reconstructed, F-bearing fluorinated wurtzite ZnO(10$\bar{1}$0) after substitution of F for O (0.7 O sites per nm², 2 F per site), A = 1.34 nm² per surface cell | r2SCAN+rVV10 (remark: from a provisional projection) | mean ICOHP of the intact back bonds to F, O before the modification (surface Zn bonded to 1 F of the added atoms): -1.83 eV